{"compound": "K₃Ce₂NpSe₆", "space_group": "C2/m, no. 12", "method": "HSE06", "computed smallest direct gap [eV]": 2.29}
{"compound": "Cd₂Fe₃O₈", "space_group": "C2, no. 5", "method": "HSE06", "computed smallest direct gap [eV]": 1.52}
{"compound": "Li₂RuTeO₆", "space_group": "Pnn2, no. 34", "method": "HSE06", "computed smallest direct gap [eV]": 1.77}
{"compound": "TlMnMoF₆", "space_group": "P-31c, no. 163", "method": "HSE06", "computed smallest direct gap [eV]": 4.11}
{"compound": "AuPuBr4", "space_group": "C2/c", "method": "HSE06", "computed smallest direct gap [eV]": 3.12}
{"compound": "CsPbAsCl6", "space_group": "P312", "method": "HSE06", "computed smallest direct gap [eV]": 4.06, "computed band-gap energy (incl. SOC) [eV]": 3.83, "computed minimum direct band gap with spin-orbit coupling [eV]": 3.83}
{"compound": "Sr5P3H", "space_group": "P63/mcm", "method": "HSE06", "computed smallest direct gap [eV]": 1.56, "computed band-gap energy (incl. SOC) [eV]": 1.46}
{"compound": "RuBi₄Cl₂", "space_group": "I4/m, no. 87", "method": "HSE06", "computed smallest direct gap [eV]": 1.14, "computed band-gap energy (incl. SOC) [eV]": 0.97, "computed minimum direct band gap with spin-orbit coupling [eV]": 1.03}
{"compound": "Rb2ReBr5F", "space_group": "I4mm", "method": "r2SCAN+rVV10", "computed smallest direct gap [eV]": 1.72, "computed band-gap energy (incl. SOC) [eV]": 1.59}
{"compound": "TiTa(PO₄)₃", "space_group": "R3c, no. 161", "method": "HSE06", "computed smallest direct gap [eV]": 4.76, "computed band-gap energy (incl. SOC) [eV]": 4.74, "computed minimum direct band gap with spin-orbit coupling [eV]": 4.74}
{"compound": "Gd3Y13O24", "space_group": "C2", "method": "HSE06", "computed smallest direct gap [eV]": 5.54}
{"compound": "Rb₂PdICl₃", "space_group": "Amm2, no. 38", "method": "HSE06", "computed smallest direct gap [eV]": 2.17, "computed band-gap energy (incl. SOC) [eV]": 2.06, "computed minimum direct band gap with spin-orbit coupling [eV]": 2.10}
{"compound": "Ca₆HfO₈", "space_group": "Fm-3m, no. 225", "method": "HSE06", "computed smallest direct gap [eV]": 5.85, "computed band-gap energy (incl. SOC) [eV]": 5.79, "computed minimum direct band gap with spin-orbit coupling [eV]": 5.79}
{"compound": "Al₂TeO₆", "space_group": "Pnnm, no. 58", "method": "r²SCAN", "computed smallest direct gap [eV]": 3.84, "computed band-gap energy (incl. SOC) [eV]": 3.85}
{"compound": "C8H5FeNO2", "space_group": "P212121", "method": "HSE06", "computed smallest direct gap [eV]": 5.10, "computed band-gap energy (incl. SOC) [eV]": 5.07}
{"compound": "Na₂TlVBr₆", "space_group": "P1, no. 1", "method": "HSE06", "computed smallest direct gap [eV]": 2.26, "computed band-gap energy (incl. SOC) [eV]": 2.12}
{"compound": "Cs₂K₂OCl₂", "space_group": "I4/mmm, no. 139", "method": "HSE06", "computed smallest direct gap [eV]": 2.53, "computed band-gap energy (incl. SOC) [eV]": 2.53}
{"compound": "ZnAu2O4", "space_group": "I41/amd", "method": "HSE06", "computed smallest direct gap [eV]": 3.13, "computed band-gap energy (incl. SOC) [eV]": 2.53, "computed minimum direct band gap with spin-orbit coupling [eV]": 3.13}
{"compound": "RbNa₂BiF₆", "space_group": "R3, no. 146", "method": "HSE06", "computed smallest direct gap [eV]": 6.37, "computed band-gap energy (incl. SOC) [eV]": 5.72, "computed minimum direct band gap with spin-orbit coupling [eV]": 5.78}
{"compound": "Rb3AcO3", "space_group": "Imma", "method": "r2SCAN+rVV10", "computed smallest direct gap [eV]": 1.09, "computed band-gap energy (incl. SOC) [eV]": 0.89}
{"compound": "FrKNaSb", "space_group": "P-3m1, no. 164", "method": "HSE06", "computed smallest direct gap [eV]": 0.82, "computed band-gap energy (incl. SOC) [eV]": 0.63, "computed minimum direct band gap with spin-orbit coupling [eV]": 0.63}
{"compound": "NH₄FeBP₂O₈(OH)", "space_group": "P2₁/c, no. 14", "method": "HSE06", "computed smallest direct gap [eV]": 4.17}
{"compound": "C₁₄H₂₀O₂", "space_group": "P2₁/c, no. 14", "method": "HSE06", "computed smallest direct gap [eV]": 3.06, "computed band-gap energy (incl. SOC) [eV]": 2.97}
{"compound": "C₁₅H₈FNO₂", "space_group": "P-1, no. 2", "method": "r2SCAN+rVV10", "computed smallest direct gap [eV]": 2.77}